First-principles data

We ran G0W0@ωB97X-D3(BJ)//ωB97X-D3(BJ) on gaseous CCl3I (name: trichloroiodomethane) and found that its EB of occupied level 1 (numbered from the HOMO, degenerate levels grouped) is 10.2 eV, its EB of occupied level 2 (numbered from the HOMO, degenerate levels grouped) is 11.6 eV, its EB of occupied level 3 (numbered from the HOMO, degenerate levels grouped) is 12.2 eV, its EB of occupied level 4 (numbered from the HOMO, degenerate levels grouped) is 13.1 eV, its EB of occupied level 5 (numbered from the HOMO, degenerate levels grouped) is 15.7 eV and its EB of occupied level 6 (numbered from the HOMO, degenerate levels grouped) is 16.4 eV.